[HSE] B2Zr, (10-11) slab, about 13 Å thick, with Ti for the outermost Zr: density of states within about 0.2 eV of the Fermi level = 0.168 states/eV per atom
[GGA-PBEsol] tetragonal IrNb2Pd(1 1 0) slab (P4/mmm), 6.0 Å film: work function = 4.36 eV
[r²SCAN] tetragonal NpOSe (P4/nmm), neutral O-site vacancy (V_O), 24-atom cell, from the pure elements: formation energy = 2.93 eV
[r²SCAN] NbMoCN (P-6m2), Ti substituting for Mo, 1 in 8: density of states within about 0.4 eV of the Fermi level = 0.406 states/eV per atom
[SCAN+rVV10] tetragonal Ir4Ru(1 1 0) slab (I4/m), 17.1 Å film: work function = 5.16 eV
[LDA] monoclinic BiC4Y8 (C2/m), neutral Y self-interstitial (Y_i), 26-atom cell, from the pure elements (remark: doubtful: it includes the strain energy of another functional's geometry): formation energy = 2.45 eV
[GGA-PBEsol] MgSc3Zn, (010) slab, about 10 Å thick ({001} on the underlying tetragonal axes), with Y for the outermost Sc: density of states within about 0.2 eV of the Fermi level = 1.104 states/eV per atom
[r²SCAN] tetragonal CaPd2Sc2(1 0 0) slab (P4/mbm), 3.9 Å film: density of states within about 0.2 eV of the Fermi level = 1.047 states/eV per atom
[PBEsol+DMFT] monoclinic Co2Ni8Pt(0 0 1) slab (C2/m), 10.7 Å film: largest lasting moment of a d shell in the paramagnet = 1.749 μB, largest instantaneous moment of a d shell = 1.922 μB
[LDA] Sr2MgZn, (110) film, about 8 Å thick: work function = 1.84 eV
[r²SCAN] monoclinic AgAsO3(1 1 0) slab (C2/m), 12.2 Å film (remark: doubtful: it includes the strain energy of another functional's geometry): surface energy = 0.72 J/m²
[r²SCAN+SOC] orthorhombic In4NiPd (Fmmm), Mg at the In position (Mg_In), 1 in 16 (remark: doubtful: it includes the strain energy of another functional's geometry): substitution energy = -0.25 eV
[r²SCAN] Zr4N5 (I4/m), (100) surface, 7.2 Å film: mean distance to the nearest neighbour = 2.068 Å, distance between the film's outermost nuclei = 6.415 Å, shortest distance between two atoms = 1.995 Å
[LDA (VWN)] 1T-SiTe2 (P-3m1), Cd at the Si position (Cd_Si), 1 in 9 (remark: doubtful): density of states within about 0.4 eV of the Fermi level = 0.451 states/eV per atom
[r²SCAN+SOC] Pd8CuIn2 (C2/m), (100) surface, 20.0 Å film: computed band gap = 0.00 eV
[HISS] cubic AgAt(1 1 0) slab (F-43m), 11.7 Å film (remark: doubtful: the cells may differ in a second way, such as a distortion that only some of them made, so their differences needn't come from the stated change): computed band gap = 2.02 eV
[LDA] UNi2P2 (I4/mmm), (100) surface, 7.4 Å film: surface energy = 2.28 J/m²
[r²SCAN+SOC] tetragonal Al5Rh4Ta(1 1 0) slab (P4/mmm), 4.2 Å film (remark: doubtful: it includes the strain energy of another functional's geometry): surface energy = 2.08 J/m²
[r²SCAN] tetragonal Al3Ca2MgPt4 (P-4m2), neutral Ca-site vacancy (V_Ca), 40-atom cell: density of states within about 0.4 eV of the Fermi level = 0.364 states/eV per atom
[PET-OMat-S+D3(BJ) (machine-learned potential)] skutterudite CeP12Ru4, neutral P-site vacancy (V_P), 34-atom cell, from the pure elements: formation energy = 3.67 eV
[GGA-PBEsol] rhombohedral Ni3Se2(0001) slab (R32), 9.5 Å film: density of states within about 0.2 eV of the Fermi level = 0.891 states/eV per atom
[LDA] tetragonal AuY3Zn2 (P4/mmm), neutral Au-site vacancy (V_Au), 24-atom cell, from the pure elements (remark: doubtful: it includes the strain energy of another functional's geometry): formation energy = 2.57 eV
[HSE] tetragonal Pb3S2Se2Sn(1 1 0) slab (P4/mmm), 6.0 Å film: computed smallest direct gap = 1.987 eV
[GGA-PBEsol] orthorhombic Al2GaP3(0 1 0) slab (Cmc2_1), 10.0 Å film: electron affinity = 3.88 eV